DFT results

## AgGaIn4Se8 [P-42m, tetragonal]
DFT-r2SCAN results
remark: signs depend on the cell's orientation
SHG tensor component d14: -44.4 pm/V